Calculated properties

| Crystal | Space group | Method | Bulk modulus B [GPa] |
|---|---|---|---|
| RbSc6N3S4 | P-3m1 | r²SCAN | 114 |
| SrZnSe2 | Pnma | r²SCAN | 47 |
| GdGaTiO5 | Pbam | r2SCAN+U | 180 |
| PdInGa | F-43m | r²SCAN | 98 |
| Zr2FeAl3 | P63/mmc | r²SCAN | 121 |
| AlSiCN | P3m1 | r2SCAN+rVV10 | 219 |
| Th2CuAl | Amm2 | r²SCAN | 70 |
| FeIr4B2 | P-3m1 | r²SCAN | 293 |
| CeThO4 | I41/amd | r²SCAN | 194 |
| Pb5Ru8O26 | R-3m | r²SCAN | 136 |
| pyrite-type CdS2 | - | r²SCAN | 67 |
| WSi2O6 | C2/c | r2SCAN+U | 115 |
| Be2BPN4 | Pc | r²SCAN | 270 |
| Nd3Zn2Cl2 | I4/mmm | r2SCAN+rVV10 | 60 |
| LiAl3ON3H | C2/m | r²SCAN | 67 |
| HfTiMo | P3m1 | r²SCAN | 145 |
| MgHgIn4Se8 | R3m | r2SCAN+rVV10 | 62 |
| Sc3CNCl2 | R3m | r2SCAN+rVV10 | 64 |
| Y2ZnSe4 | P63mc | r²SCAN | 59 |
| CuBe3AlO5 | P3m1 | r²SCAN | 210 |
| Hf2W3Al | R-3m | r²SCAN | 195 |
| LiZnSb | F-43m | r²SCAN | 51 |
| NaLa2OsO6 | P21/c | r²SCAN | 116 |
| double perovskite Ba2DySbO6 | - | r²SCAN | 147 |